First-principles data

WC run on Ga₄SbAs₃ (Amm2) (remark: doubtful: it includes the strain energy of another functional's geometry) finished: enthalpy of mixing ΔH_mix from the P42/mnm end members GaAs and GaSb = 19.72 meV/atom
DFT-LDA run on intermetallic WNiAl₂ (Fm-3m) finished: electronic DOS in a window of about ±0.4 eV centered on the Fermi energy = 0.850 states/eV per atom
GGA-PBEsol run on barium strontium tin oxide (BaSrSnO₄) (Cmc2₁) finished: cell volume per atom = 15.6 Å³ per atom
HSE run on titanium vanadium oxide (TiVO₄) (C222₁), (110)-oriented surface, 13.8 Å thick layer finished: largest local spin magnetic moment μ_spin = 1.450 Bohr magnetons
HSE run on AgHgSI (P2₁2₁2₁), (010)-oriented surface, 3.8 Å thick layer finished: calculated direct gap E_g,dir = 3.134 eV
PBEsol+SOC run on rubidium tetrachlorochromate(II) (Rb₂CrCl₄) (I4/mmm), (100)-oriented surface, 5.0 Å thick layer finished: ionisation energy = 3.95 eV
r²SCAN run on intermetallic BaRh₂In₅ (Immm) finished: cell parameter a = 4.430 Å, unit-cell parameter b = 7.779 Å, c = 11.23 Å, mass per unit volume = 7.874 g cm⁻³, ⟨d_NN⟩ = 2.763 Å, smallest interatomic separation = 2.570 Å
r2SCANh run on magnesium ferrite (MgFe₂O₄) (P2/m), Sn substitutional on Fe (Sn_Fe), 1 in every 8 substituted finished: calculated widest band gap in the vicinity of the Fermi level = 1.590 eV, calculated occupied-unoccupied gap = 0.484 eV, M_tot per cell = 4 Bohr magnetons, largest local spin magnetic moment μ_spin = 3.788 Bohr magnetons
N12 run on intermetallic Sr₃Mg₂Au₃Sn (Amm2), (010)-oriented surface, 13.5 Å thick layer (remark: doubtful: it includes the strain energy of another functional's geometry) finished: specific surface energy = 0.82 J m-2
GGA-PBEsol run on LaRhPdSbAs, (100) thin film, ~9 Å thick, indexed on the ordered crystal's axes, outermost Rh replaced by Cu finished: calculated band gap = 0.00 eV
HSE run on Ca2RuPt3Si4 (P-4m2), neutral Pt-on-Si antisite (site 2 of 3), 30-atom cell, from the pure elements (remark: doubtful: it includes the strain energy of another functional's geometry) finished: formation energy = 0.73 eV
r2SCAN+D3(BJ)-ATM run on Y2ZnAl (Fm-3m) finished: electronic DOS in a window of about ±0.4 eV centered on the Fermi energy = 0.564 states/eV per atom